α-cristobalite SiO₂(101) with a single-silanol density of 4.9 nm⁻², band of the O-H stretch of weakly hydrogen-bonded OH bonded to Si (2 modes per cell) at the reacting site before the step O-HfCl3* + MeNH2 → O-HfCl2(NHMe)* + HCl (earlier: HfCl4 binds at O-H and loses Cl as HCl), computational cell 1.6 nm² in area
functional: r2SCAN+rVV10
remark: such values missed their lab check in r2SCAN+rVV10
harmonic frequency ω of the band's lowest-frequency mode: 3776 cm^-1
harmonic vibrational frequency of the band's highest mode: 3783 cm^-1